Simulation summary

With HSE, we obtain for C4H7BrClNS2 (space group Cc) (remark: doubtful) a hole effective mass (harmonic mean over directions) of 7.427 m_0. With r²SCAN, we obtain for the calcium indium tin oxide CaIn$_{2}$SnO$_{6}$ (space group R$\bar{3}$, no. 148) (remark: doubtful) a hole effective mass (harmonic mean over directions) of 1.799 m_0. Calculations on B5PAs3Sb (space group R3m) with GGA-PBEsol yield a hole effective mass (harmonic mean over directions) of 0.291 m_0. Calculations on the cesium rubidium sodium arsenide CsRbNaAs (space group P6$_{3}$mc, no. 186) (pressurized to 2 GPa) with r²SCAN (remark: doubtful: two programs disagree under PBEsol) yield a hole effective mass (harmonic mean over directions) of 3.424 m_0.